We ran r2SCAN with HSE06 band edges on a K-for-Ba substitution in Ba₆SrZr(BO₃)₆ (No. 148) (remark: further charges may be stable) and found that its acceptor level (0/-) above Ev is 1.43 eV and its acceptor level (0/-) below Ec is 4.44 eV.